DFT results

Q: What does PBE0-D3(BJ)//ωB97X-D3(BJ) give for the pre-reactive complex of the abstraction Al(C2H5)3 + OH → Al(CH3CH)(C2H5)2 + H2O in the gas phase (2S+1 = 2) (remark: not checked against measurements)?
A: The enthalpy at 298 K relative to the separated reactants is -257.7 kJ/mol.

Task: estimate the ωB97M-V//ωB97X-D3(BJ) result for the reactant complex of the gas-phase reaction Al(CH3CH(CH3)O)(CH3)2 + SiH3OSiOSiH3 → Al(Si(CH3)(OSiH3)2)(CH3CH(CH3)O)(CH3) (singlet; second reactant: a molecular model of a twofold Si, which is a silylene; surface modeled: silica) (remark: not checked against measurements).
Answer: enthalpy at 298 K relative to the separated reactants -88.5 kJ/mol